DFT results

formula  space group  functional  result
FeSi$_2$O$_6$  C2/c, no. 15  r2SCAN+U+rVV10  gap slope with pressure 26.6 meV/GPa; calculated gap slope with log volume -1.05 eV; calculated least direct gap slope with log volume -0.37 eV; log moment slope with log volume 0.15; hydrostatic bulk modulus 39.5 GPa
CuZnTi(PO$_4$)$_3$  R3c, no. 161  DFT (r2SCAN)  gap slope with pressure 28.6 meV/GPa; calculated gap slope with log volume -4.13 eV; calculated least direct gap slope with log volume -4.22 eV; log moment slope with log volume -0.12; hydrostatic bulk modulus 144 GPa
La2MgPdO6  R-3  DFT (r2SCAN)  gap slope with pressure 18.7 meV/GPa; calculated gap slope with log volume -3.00 eV; calculated least direct gap slope with log volume -3.00 eV; hydrostatic bulk modulus 160 GPa
Y$_6$MnSn$_2$S$_{14}$  P3, no. 143  DFT (r2SCAN)  gap slope with pressure 8.1 meV/GPa; calculated gap slope with log volume -0.52 eV; calculated least direct gap slope with log volume -0.49 eV; log moment slope with log volume 0.01; hydrostatic bulk modulus 64.2 GPa
AgSnF$_5$  C2/c, no. 15  DFT (r2SCAN)  gap slope with pressure 186 meV/GPa; calculated gap slope with log volume -1.39 eV; calculated least direct gap slope with log volume -1.39 eV; hydrostatic bulk modulus 7.5 GPa
lenaite (AgFeS$_2$)  -  DFT (r2SCAN)  gap slope with pressure -23.3 meV/GPa; calculated gap slope with log volume 1.54 eV; calculated least direct gap slope with log volume 1.07 eV; log moment slope with log volume 0.34; hydrostatic bulk modulus 66.1 GPa
Na4CuAgAs2  C2/m  DFT (r2SCAN)  gap slope with pressure -13.8 meV/GPa; calculated gap slope with log volume 0.45 eV; calculated least direct gap slope with log volume -0.05 eV; hydrostatic bulk modulus 32.9 GPa
CIPS (CuInP$_2$S$_6$)  Cc, no. 9  r2SCAN+rVV10  gap slope with pressure 67.4 meV/GPa; calculated gap slope with log volume -1.84 eV; calculated least direct gap slope with log volume -1.86 eV; hydrostatic bulk modulus 27.3 GPa
Rb$_6$HgS$_4$  P6$_3$mc, no. 186  r2SCAN+rVV10  gap slope with pressure 48.1 meV/GPa; calculated gap slope with log volume -1.07 eV; calculated least direct gap slope with log volume -1.06 eV; hydrostatic bulk modulus 22.3 GPa
Cs(H$_3$PO$_4$)(H$_2$PO$_4$)  P2$_1$/c, no. 14  DFT (r2SCAN)  gap slope with pressure 230 meV/GPa; calculated gap slope with log volume -3.71 eV; calculated least direct gap slope with log volume -3.99 eV; hydrostatic bulk modulus 16.1 GPa
HgIn2Se4  I-4  r2SCAN+rVV10  gap slope with pressure -6.7 meV/GPa; calculated gap slope with log volume 0.23 eV; calculated least direct gap slope with log volume 0.23 eV; hydrostatic bulk modulus 33.8 GPa
CsMnP  P4/nmm, no. 129  r2SCAN+rVV10  gap slope with pressure -130 meV/GPa; calculated gap slope with log volume 3.00 eV; calculated least direct gap slope with log volume 3.00 eV; log moment slope with log volume 0.15; hydrostatic bulk modulus 23.0 GPa
BaNi(SeO$_4$)$_2$  R-3, no. 148  r2SCAN+U  gap slope with pressure 3.5 meV/GPa; calculated gap slope with log volume -0.18 eV; calculated least direct gap slope with log volume -0.56 eV; log moment slope with log volume -0.01; hydrostatic bulk modulus 52.6 GPa
C$_{12}$H$_8$O$_3$  P-1, no. 2  r2SCAN+rVV10  gap slope with pressure -104 meV/GPa; calculated gap slope with log volume 1.38 eV; calculated least direct gap slope with log volume 1.16 eV; hydrostatic bulk modulus 13.2 GPa
LiAl$_2$PN$_4$  I-42m, no. 121  DFT (r2SCAN)  gap slope with pressure 2.0 meV/GPa; calculated gap slope with log volume -0.38 eV; calculated least direct gap slope with log volume 0.64 eV; hydrostatic bulk modulus 188 GPa
Cu3TeS3F  R3m  DFT (r2SCAN)  gap slope with pressure -16.4 meV/GPa; calculated gap slope with log volume 1.10 eV; hydrostatic bulk modulus 67.2 GPa